DFT results

Q: What does HSE06 give for a vanadium vacancy defect in Ta$_{9}$VO$_{25}$ (No. 82) (remark: further charges may be stable)?
A: The transition level above valence band (-1/-5) is 2.51 eV and the transition level below conduction band (-1/-5) is 1.54 eV.

Q: What does HSE06 give for a pair made of W at the Hf position and an O vacancy defect in ordered Hf$_{0.5}$Zr$_{0.5}$O$_{2}$ (No. 7) (alloy with ordered site occupancy) (remark: some electrons of W_Hf–v_O(-3) may be the host's own; some electrons of W_Hf(-3) may be the host's own)?
A: The binding energy (positive if they attract) (W_Hf(-3) + v_O(0) → W_Hf–v_O(-3)) is 1.59 eV.